Calculated properties

We ran r²SCAN with semicore states on a Ga atom (bonded to 4 O at 1.85 to 1.91 Å) in amorphous InGaZnO4 of low density (5.53 g/cm³) (defect-free, quenched sample 1) (remark: such values missed their lab check; a learned potential made the glass) and found that its nuclear quadrupole coupling constant C_Q of ⁷¹Ga is 15.0 MHz.